Crystal; Symmetry; Case; Functional; Surface energy [J/m²]
ordered YP0.8Sb0.2; No. 166; (11-20) surface plane, t_film = 8.0 Å; PBEsol; 1.5
AgMoPt2; No. 123; (110) surface plane, t_film = 7.9 Å; r2SCAN; 2.2